Simulation summary

| Crystal | Space group | System | Theory | Remark | Phonon mean free path (MFP) at which cumulative κ reaches 50% of the total [nm] |
|---|---|---|---|---|---|
| ZnInGaO4 | R3m | vanadium on the Ga site, single-mode RTA at T = 300 K, ordered approximant, net defect charge +2 e, 1×10²⁶ defects/m³, e-ph scattering omitted | PBEsol (partly with r2SCAN force constants) + T-matrix and Boltzmann transport | the same calculation in r2SCAN missed its lab check on dopants that give free carriers; the defect's scattering is probably a little low; the real, disordered material conducts heat much less well | 190 |